Computed values

PBEsol run on Ni7As2Te in I4/mmm, (100) surface plane, film 3.8 angstroms in thickness finished: work function = 4.47 eV
r2SCAN run on HfIrIn in P-62m, (10-10) surface, 15.5 Å film finished: work function = 4.24 eV
PBEsol run on FeAl in Imma, (001) surface, 16.3 Å film finished: work function = 4.44 eV
HSE06 run on Ag3Au in Cmcm, (110) surface plane, film 9.9 angstroms in thickness finished: work function = 4.16 eV
r2SCAN run on Co2TiSc in P4/mmm, (110) surface plane, film 4.2 angstroms in thickness (remark: doubtful) finished: work function = 3.81 eV
HSE06 run on Al4Ir5Hf in P4/mmm, (110) surface plane, film 8.4 angstroms in thickness finished: work function = 4.88 eV
HSE06+D3(BJ) run on Zr2PS2 in R-3m, sheet, 1 layer finished: work function = 5.54 eV
optB86b-vdW run on In3PdIr2Mg3, (10-10) film, thickness ≈ 13 Å, indices referred to the ordered cell, Hg substituted for the outermost In finished: work function = 4.34 eV
HSE06 run on PdRu2Hf3 in P4/mmm, (110) surface plane, film 9.0 angstroms in thickness finished: work function = 4.23 eV
PBEsol run on IrLa2Ca in R-3m, (11-20) surface plane, film 6.2 angstroms in thickness finished: work function = 2.89 eV
HSE06 run on FePd2Ni6 in C2/m, (010) surface, 3.6 Å film finished: work function = 4.42 eV
PBEsol run on AlZnBa2 in R3m, (11-20) surface plane, film 6.7 angstroms in thickness finished: work function = 2.71 eV